Simulation summary

ordered Cd0.5Zn0.5Te [Cm], conduction electrons
functional: HSE06+SOC
peak τ-scaled power factor σS²/τ at 900 K under the constraint abs(S) ≥ 100 μV K⁻¹: 6.8 ×10¹⁰ W/(m K² s)

BiAlPd2Hf2 [I-42d], conduction electrons
functional: r2SCAN+SOC
remark: The undoped crystal's own electrons and holes change the coefficient by 10 μV/K or more up to 10¹⁹ per cm³ at 600 K and up to 10²⁰ at 900 K, and the second set's often at heavier doping and lower temperature too. Those values hang on the gap, and on giving electrons and holes the same relaxation time. HSE06 gives these bands a gap of 0.56 eV
maximum PF/τ at 300 K: 10 ×10¹⁰ W/(m K² s)
maximum PF/τ at 600 K: 28 ×10¹⁰ W/(m K² s)
maximum PF/τ at 900 K: 52 ×10¹⁰ W/(m K² s)

Li5NbO5 [C2/m], electrons
functional: r2SCAN+SOC
maximum PF/τ at 300 K: 17 ×10¹⁰ W/(m K² s)
maximum PF/τ at 600 K: 43 ×10¹⁰ W/(m K² s)
maximum PF/τ at 900 K: 64 ×10¹⁰ W/(m K² s)

AlKP4O12 [C2/m], holes
functional: r2SCAN+SOC
remark: The holes are so heavy that they may hop rather than move in bands, which the calculation assumes
maximum PF/τ at 300 K: 2.9 ×10¹⁰ W/(m K² s)
maximum PF/τ at 600 K: 3.7 ×10¹⁰ W/(m K² s)
maximum PF/τ at 900 K: 3.9 ×10¹⁰ W/(m K² s)